First-principles data

1. S2Zr (space group Pca21), under 7.5 GPa pressure: DFT-PBEsol calculated min. direct gap 1.048 eV
2. Al2NbO8Ta (space group Cm), under biaxial strain of +2.4% in the (010) plane, other dimensions fixed: HSE06@PBE calculated min. direct gap 5.841 eV